Crystal; Symmetry; Method; Result
Cu3Se2; No. 160; r2SCAN meta-GGA; resistivity times mean free path along worst axis 16.9 ×10⁻¹⁶ Ω m²
Ti4RhCu; Cmmm; r2SCAN meta-GGA; resistivity times mean free path along worst axis 22.0 ×10⁻¹⁶ Ω m²
Zn5Ga6Al; C2/m; r2SCAN meta-GGA; resistivity times mean free path along worst axis 12.3 ×10⁻¹⁶ Ω m²
MnNi9Cu2; P4/mmm; r2SCAN meta-GGA; "resistivity times mean free path along worst axis 9.48 ×10⁻¹⁶ Ω m²; spin polarisation of current 53 %"
Y2Ir4CuGa3; No. 115; r2SCAN meta-GGA; resistivity times mean free path along worst axis 43.4 ×10⁻¹⁶ Ω m²
LaMg5Ag4; No. 123; r2SCAN meta-GGA; resistivity times mean free path along worst axis 18.5 ×10⁻¹⁶ Ω m²
NiIrCu; No. 63; r2SCAN meta-GGA; resistivity times mean free path along worst axis 16.9 ×10⁻¹⁶ Ω m²
Ti4NiRh3; P4/mmm; r2SCAN meta-GGA; resistivity times mean free path along worst axis 8.06 ×10⁻¹⁶ Ω m²
Sr2Cu7Al12; No. 147; r2SCAN meta-GGA; resistivity times mean free path along worst axis 22.0 ×10⁻¹⁶ Ω m²
La2CoRh3As4; No. 115; r2SCAN meta-GGA; resistivity times mean free path along worst axis 55.1 ×10⁻¹⁶ Ω m²
α-Gd; -; r2SCAN meta-GGA; "resistivity times mean free path along worst axis 28.2 ×10⁻¹⁶ Ω m²; spin polarisation of current 29 %"
Ag3Bi; No. 194; r2SCAN meta-GGA; resistivity times mean free path along worst axis 17.2 ×10⁻¹⁶ Ω m²
SmB2C2; P4/mbm; r2SCAN meta-GGA; resistivity times mean free path along worst axis 15.3 ×10⁻¹⁶ Ω m²
Y4GeSb2As; P2/m; r2SCAN+rVV10; resistivity times mean free path along worst axis 32.4 ×10⁻¹⁶ Ω m²
MgZnGa6; P4/mmm; r2SCAN meta-GGA; resistivity times mean free path along worst axis 15.6 ×10⁻¹⁶ Ω m²
Ti4FeCo5; No. 123; r2SCAN meta-GGA; "resistivity times mean free path along worst axis 14.9 ×10⁻¹⁶ Ω m²; spin polarisation of current 46 %"